PBEsol on r2SCAN+rVV10 geometries run on perovskite-phase SrTiO₃ with Ca occupying 7 of the Sr sites in 8 formula units, single SQS, zero stress, space group Pm, pseudocubic axes a ≤ b ≤ c (remark: not checked against measurements) finished: mean Born effective charge of Ti along a = 7.03 e, mean Born effective charge of Ti along b = 6.92 e, mean Born effective charge of Ti along c = 6.98 e, mean Born effective charge of O along a = -3.16 e, mean Born effective charge of O along b = -3.13 e, mean Born effective charge of O along c = -3.15 e